DFT results

crystal	space group	system	method	remark	binding energy (positive if they attract) (Zr_Hf(0) + v_Hf(-2) → Zr_Hf–v_Hf(-2)) [eV]
o-HfO<sub>2</sub>	#29	Zr-vacancy pair (Zr<sub>Hf</sub>–Va<sub>Hf</sub>)	hybrid DFT (HSE06)	Zr_Hf–v_Hf can rearrange into a lower defect; v_Hf can rearrange into a lower defect	0.09